MS2 predicts that In8P7As (Cm) (remark: doubtful: it includes the strain energy of another functional's geometry) has a ΔHf of -0.24 eV atom⁻¹.
r2SCAN predicts that LiCuIn2S4 (I-4) (on the lattice of LiCuIn2Se4) has a calculated Eg (direct) of 0.684 eV.
rev-vdW-DF2 gives ordered CdS0.5Se0.5 (P4/nmm) a ρ of 6.404 g/cm3, a nearest-neighbor distance averaged over all atoms of 2.722 Å, a lattice constant a of 3.950 Å, a c-axis lattice parameter of 11.16 Å and an average distance from the Cd site to its 3 nearest neighbors of 2.765 Å.
PET-MAD-S 1.6 (machine-learned potential) predicts that ordered Hf0.75Zr0.25C (P4/mmm) (remark: without LO-TO splitting) has an ω_max(Γ) of 602 cm-1.
MACE-MPA-0 (machine-learned potential) gives Sc3BN4 (Pm) (remark: doubtful: it relaxed to a cell whose proportions differ from the given one's by over 8%) a cell volume per atom of 13.4 Å³ per atom.
LDA gives ordered Sn0.5Si0.5O2 (Cmmm) a cell volume per atom of 9.7 Å³ per atom.
PBE gives AlNbO4 (P-4m2) (on the lattice of ScNbO4) a nearest-neighbor distance averaged over all atoms of 1.945 Å and an average distance from the Al site to its 4 nearest neighbors of 1.952 Å.
rSCAN gives Na2Au (I4/mcm) (remark: doubtful: it includes the strain energy of another functional's geometry) a ΔHf of -0.29 eV atom⁻¹.
PBEsol predicts that trigonal Te (P3121) (+1.2% uniaxial strain along [1-100]) has a mean strain normal to the load axis of -0.309 %.
MACE-MPA-0 (machine-learned potential) predicts that V4GaAlB4 (Cmmm) has a ΔHf of -0.62 eV atom⁻¹.
LDA gives Ru2CoNi (P4/mmm) (remark: doubtful; without LO-TO splitting) an ω_max(Γ) of 239 cm-1.
r2SCAN predicts that PbSc2B2O7 (R32) (-2% uniaxial strain along [0001]) has a lattice constant a of 5.209 Å, a c-axis lattice parameter of 25.63 Å, a ρ of 3.563 g/cm3, a nearest-neighbor distance averaged over all atoms of 1.605 Å, a minimum first-shell coordination distance d_min of Pb of 2.585 Å and a largest Pb–ligand distance in the first coordination shell of 2.585 Å.